Simulation summary

Task: estimate the MGGAC result for RuCu2Al6 [P-3m1].
Answer: density of states within about 0.4 eV of the Fermi level 0.367 states/eV per atom

Q: What does r²SCAN+SOC give for the point defect Xe_i× in Sc3PtZn3Si2 [P31m] (27-atom cell)?
A: The density of states within about 0.4 eV of the Fermi level is 0.336 states/eV per atom.